Simulation summary

## bare W(110), reaction Hf(NMe2)4 → Hf(NMe2)3* + NMe2* (Hf(NMe2)4 = tetrakis(dimethylamido)hafnium) at a full inhibitor layer of butanal (bound by butanal → C4H7O* + ½ H2; 4.0 per nm²), 1.48 nm² cell
r2SCAN+rVV10 results
remark: the inhibitors move aside, over an unknown barrier
dTS(Hf–N), reacting atoms: 2.86 angstrom
dTS(N–W), reacting atoms: 3.14 angstrom

## pristine Ru(0001), reaction Hf(NMe2)4 → Hf(NMe2)3* + NMe2* (Hf(NMe2)4 = tetrakis(dimethylamido)hafnium) at a full inhibitor layer of butanal (bound by butanal → C4H7O* + ½ H2; 3.8 per nm²), in-plane cell area 1.57 nm²
r2SCAN+rVV10 results
remark: the inhibitors move aside, over an unknown barrier
dTS(Hf–N), reacting atoms: 2.95 angstrom
dTS(N–Ru), reacting atoms: 2.21 angstrom

## pristine Cu(111), reaction Hf(NMe2)4 → Hf(NMe2)3* + NMe2* (Hf(NMe2)4 = tetrakis(dimethylamido)hafnium) at a full inhibitor layer of thiophene (bound by thiophene → C4H3S* + ½ H2; 4.7 per nm²), less one molecule per cell,, in-plane cell area 1.48 nm²
r2SCAN+rVV10 results
remark: a surface atom is drawn up, over an unknown barrier; an unconfirmed saddle; the inhibitors move aside, over an unknown barrier
dTS(Hf–N), reacting atoms: 3.12 angstrom
dTS(Hf–Cu), reacting atoms: 2.79 angstrom
dTS(N–Cu), reacting atoms: 1.95 angstrom